Calculated properties

Formula & System & Method & Remark & Result \\
\hline
a-TiO2 slab with 4.1 OH per nm² following Mo(CO)6 → Mo(CO)5(ads) + CO(g) & reaction Mo(CO)5* + H2 → Mo(CO)4(H2)* + CO, 1.46 nm² cell & rev-vdW-DF2//r2SCAN+rVV10 & not checked against measurements; one patch of a glass that a learned potential made & E(adsorbed products) − E(separated reactants) 0.80 eV; reaction energy to the fully separated products, referenced to the separated reactants 0.94 eV; desorption energy of the gaseous by-product 0.14 eV \\
the reaction (Cp)* → cyclo[CCHCHCHCH]* + H* on Al-terminated Al3Ta(110) & - & optB88-vdW//rev-vdW-DF2 & not checked against measurements & ΔE_rxn (species adsorbed separately) 0.85 eV \\
*CH3C(C)CHC(CH2)CH3 + *O → *CH3C(C)CHC(CH)CH3 + *OH on Ru(0001) & - & optB88-vdW//rev-vdW-DF2 & not checked against measurements & ΔE_rxn (species adsorbed separately) 0.28 eV \\
NH2/NH-terminated amorphous Si3N4 (4.3 NH2/nm², 4.3 NH/nm²) & reaction Mo(CO)6 → Mo(CO)5* + CO at a full inhibitor layer of butyltrihydroxysilane (bound by Si(nBu)(OH)3 + NH2* → SiC4H11O3* + NH3; 3.4 per nm²), less one molecule per cell,, 1.16 nm² cell & HSE06-D3(BJ)//r2SCAN+rVV10 & not checked against measurements; its edge-sharing tetrahedra may be unusually reactive; one patch of a glass that a learned potential made; the reference layer relaxed to a lower form; the slab has a lower form & E(adsorbed products) − E(separated reactants) 0.81 eV; reaction energy to the fully separated products, referenced to the separated reactants 0.64 eV \\
surface reaction CCCC_ads → CCC_ads + C_ads at the Ni/Si-terminated (111) surface of NiSi & - & rev-vdW-DF2 & not checked against measurements; the surface itself rearranges & ΔE_rxn (species adsorbed separately) -0.06 eV \\
clean Si(001)-2×1 & reaction GeCl2(g) → GeCl2* (addition to dangling bonds; the Ge atom bridges the two sites) at neighbouring atoms of two dimers in one row (bare Ge and bare Ge), 2.36 nm² cell & rev-vdW-DF2//r2SCAN+rVV10 & not checked against measurements; a state with two lone dangling bonds may have a lower, spin-polarized form & reaction energy with the separated reactants as the zero of energy, to the product -1.08 eV \\
the reaction Ti(N(CH3)2)2(C2H5)Cl* + H* → Ti(N(CH3)2)2Cl* + C2H6* on Al-terminated γ-TiAl(110) & - & rev-vdW-DF2 & this method puts whole depositions too far uphill & ΔE_rxn (species adsorbed separately) -0.21 eV \\
the reaction Mo(H2O)(NH)* → Mo(NH)* + H2O* on Mo/N-terminated β-Mo2N(001) & - & rev-vdW-DF2 & this method puts whole depositions too far uphill; the program warned about an electronic state & ΔE_rxn (species adsorbed separately) 0.31 eV \\
dissociation of adsorbed CH3C(CH2)OH into adsorbed CH3C(CH)OH and H on the Al/Co-terminated CoAl(110) surface & - & rev-vdW-DF2 & not checked against measurements & ΔE_rxn (species adsorbed separately) -0.34 eV \\
decomposition of surface-bound SiH4 to surface-bound SiH3 and H on Mo(110) with 10.7 coadsorbed Si atoms per nm² & 1.12 nm² cell & rev-vdW-DF2 & not checked against measurements & ΔE_rxn (species adsorbed separately) -1.01 eV \\
SiClI2(ads) → SiI2(ads) + Cl(ads) on Si-terminated Mo3Si(110) & - & rev-vdW-DF2 & not checked against measurements & ΔE_rxn (species adsorbed separately) 0.20 eV \\
clean W(110) & reaction [C2H6N]* + HfCpCl3 → Cl* + [C2H6N]Hf(C5H5)Cl2 (HfCpCl3 = trichloro(cyclopentadienyl)hafnium) at a full inhibitor layer of bis(dimethylamino)dimethylsilane (bound by SiMe2(NMe2)2 → SiC4H12N* + C2H6N*; 1.3 per nm²), 1.48 nm² cell & r2SCAN+rVV10 & not checked against measurements & E(adsorbed products) − E(separated reactants) -0.73 eV \\
dissociation of adsorbed CH3Cl into CH3* and Cl* on Si-terminated t-WSi2(112) (tetragonal) & - & r2SCAN+rVV10//rev-vdW-DF2 & not checked against measurements & ΔE_rxn (species adsorbed separately) -2.71 eV \\
reaction RuCl2* + H* → RuCl* + HCl* on Ru/Si-terminated CsCl-type RuSi(110) & - & optB88-vdW//rev-vdW-DF2 & this method puts whole depositions too far uphill & ΔE_rxn (species adsorbed separately) 1.27 eV \\
*CH3CH2OH + *I → *CH3CH2O + *HI on Cu(111) & - & RPBE//rev-vdW-DF2 & not checked against measurements & ΔE_rxn (species adsorbed separately) 1.63 eV \\
InF3(01-12) & ligand transfer F* + AlCl(CH3)2 → Cl* + AlF(CH3)2, which hands Cl to a top In atom (originally bonded to 6 F), 1.17 nm² cell & rev-vdW-DF2//r2SCAN+rVV10 & not checked against measurements; other bonds change too & energy of the separated products relative to the separated reactants -0.31 eV; reaction energy to the adsorbed products, referenced to the separated reactants, excluding desorption -2.78 eV; product desorption energy 2.47 eV \\
surface reaction CHCC(O)CCHCHC_ads → CCHCHCC(C)O_ads + CH_ads over Ir(111) & - & RPBE//rev-vdW-DF2 & not checked against measurements & ΔE_rxn (species adsorbed separately) -0.35 eV \\
(111) surface of rhodium carrying 1.0 Br per nm² on the terrace & etch step *RhBr2 + *Br → RhBr3(g) (the Rh is an adatom, and takes Br from the terrace), 0.99 nm² cell & rev-vdW-DF2//r2SCAN+rVV10 & not checked against measurements; its electronic state is in doubt; r2SCAN+rVV10's magnetism here may be an artefact; the product is barely a minimum & E_rxn to the adsorbed product state 0.30 eV \\
reaction Ta(N(CH3)2)5(NH)* → Ta(N(CH3)2)5* + NH* on N-terminated ε-TaN(10-11) & - & RPBE//rev-vdW-DF2 & this method puts whole depositions too far uphill & ΔE_rxn (species adsorbed separately) -0.84 eV \\
pristine (100) surface of TiN & reaction SiMe3(OMe) → C4H11OSi* + H* (by C-H scission, with the H going to the surface's N; SiMe3(OMe) = methoxytrimethylsilane), 1.16 nm² cell & r2SCAN+rVV10 & not checked against measurements & E(adsorbed products) − E(separated reactants) -0.27 eV \\
the reaction NH3* + I* → NH2* + HI* on Si-terminated hexagonal MoSi2(10-11) & - & optB88-vdW//rev-vdW-DF2 & not checked against measurements; the surface itself rearranges & ΔE_rxn (species adsorbed separately) 0.87 eV \\
the reaction CH2CC* → CHCC* + H* on Al/Ir-terminated IrAl(110) & - & r2SCAN+rVV10//rev-vdW-DF2 & not checked against measurements & ΔE_rxn (species adsorbed separately) 0.66 eV \\
SiH2Cl(ads) → SiHCl(ads) + H(ads) on Si-terminated NiSi2(111) & - & r2SCAN+rVV10//rev-vdW-DF2 & not checked against measurements & ΔE_rxn (species adsorbed separately) 0.06 eV \\
reaction Ir(Me-amd)(CO)* → Ir(Me-amd)* + CO* on Si-terminated IrSi(011) (axes b < a < c) & Me-amd: N,N'-dimethylacetamidinate & r2SCAN+rVV10//rev-vdW-DF2 & this method puts whole depositions too far uphill & ΔE_rxn (species adsorbed separately) 0.63 eV \\
otherwise uncovered Si(001)-2×1 surface, one Ga atom buried just below the reacting site & reaction H* + H* → H2(g) (recombinative desorption) at neighbouring atoms of two dimers in one row (Si-H and Si-H), 2.36 nm² cell & RPBE//r2SCAN+rVV10 & not checked against measurements; a bare dimer is flat rather than buckled in some state; other bonds change too & reaction energy with products at infinite separation 1.39 eV \\
splitting of adsorbed HCl into chlorine and hydrogen adatoms on the nickel-terminated (100) face of delta-phase Ni2Si (axes chosen so that b < a < c) & - & rev-vdW-DF2 & not checked against measurements & ΔE_rxn (species adsorbed separately) -1.07 eV \\
reaction Ti(CH3NCH2)(N(CH3)2)* → Ti(N(CH3)2)* + CH3NCH2* on Al-terminated Al3Ti(110) & - & r2SCAN+rVV10//rev-vdW-DF2 & this method puts whole depositions too far uphill; may include the slab's own magnetism; the program warned about an electronic state & ΔE_rxn (species adsorbed separately) 1.31 eV \\
hydroxylated monoclinic HfO2(-111) surface with 2.3 terminal and 2.3 bridging OH groups per nm² & reaction aniline → NHPh* + H* (by N-H scission), 1.31 nm² cell & r2SCAN+rVV10 & not checked against measurements; the reference surface relaxed to a lower form; the surface rearranged as it relaxed & annealed-surface reaction energy, separated reactants to adsorbed products -0.99 eV \\
SiOCH, modeled as methylated amorphous SiO2 with 2.8 Si-CH3 and 1.4 OH per nm² & reaction Mo(CO)6 → Mo(CO)5* + CO, 1.45 nm² cell & r2SCAN+rVV10 & not checked against measurements; one patch of a glass that a learned potential made; the slab may have a lower form & E(adsorbed products) − E(separated reactants) 0.47 eV; reaction energy to the fully separated products, referenced to the separated reactants 0.64 eV; desorption energy of the gaseous by-product 0.16 eV \\
otherwise H-terminated GaN(0001) with one Mg atom substituted at the nearest equivalent top-layer site not bonded to the reaction site & reaction NH2* + H* → NH3(g) (recombinative desorption) at two neighbouring top atoms (Ga-NH2 and Ga-H), H on three top atoms in four, 1.05 nm² cell & r2SCAN+rVV10 & not checked against measurements; the surface rearranged as it relaxed & reaction energy with products at infinite separation 0.37 eV; reaction energy ΔE before by-product desorption, products adsorbed -1.09 eV; desorption energy of the gaseous product 1.46 eV \\
amorphous WO3 with 4.1 OH per nm² (a model of tungsten's native oxide) & reaction Ru(PhEt)(Et-chd) → Ru(PhEt)* + Et-chd (Ru(PhEt)(Et-chd) = (1-ethyl-1,4-cyclohexadiene)(ethylbenzene)ruthenium), 1.46 nm² cell & r2SCAN+rVV10 & not checked against measurements; its electronic state is in doubt; may be too low, as electrons probably enter the slab's coarsely sampled conduction band; one patch of a glass that a learned potential made & reaction energy to the fully separated products, referenced to the separated reactants -0.26 eV \\
HCN_ad → CN_ad + H_ad on PtSi (011) (Si-terminated, axes b < a < c) & - & rev-vdW-DF2 & not checked against measurements & ΔE_rxn (species adsorbed separately) -0.39 eV \\